Formula, Symmetry, Theory, E_form [eV per atom]
ordered Zn0.5Cd0.5Te, Pmc2_1, r2SCAN, -0.6
RbNCO, R3m, HSE06, -1.0
HIrS2, R3m, TPSS, -0.2
BeCd2S3, Cmc2_1, PBEsol, -0.8